- monoclinic hafnium(IV) oxide, Hf-site Sc complexed with O-site N, charge +1, spin 1/2, on the O site with 3 Hf at a mean 2.08 Å, about C1 symmetry, nucleus: O with 2 Hf at 2.02 to 2.10 Å and 1 Sc at 2.10 Å, 2.63 Å from the atom with the most spin: PBEsol on HSE06 geometries isotropic hyperfine parameter a for ¹⁷O -3.80 MHz, A_dip(¹⁷O) (A∥ = A_iso + 2A_dip) -5.21 MHz, quadrupolar coupling constant χ of oxygen-17 0.31 MHz, spin-up minus spin-down electron count in the atom's Voronoi cell 0.036 electrons
- theta-aluminum(III) oxide, vacant Al site complexed with O-site N, charge +3, spin 1/2, on the Al site with 4 O at a mean 1.77 Å and the O site with 3 Al at a mean 1.83 Å, about Cs symmetry, nucleus: O with 4 Al at 1.82 to 2.03 Å, 3.23 Å from the atom with the most spin: r2SCAN on HSE06 geometries (remark: in a test radical the isotropic part was over 25% off the all-electron value) isotropic hyperfine parameter a for ¹⁷O -2.72 MHz, A_dip(¹⁷O) (A∥ = A_iso + 2A_dip) -1.03 MHz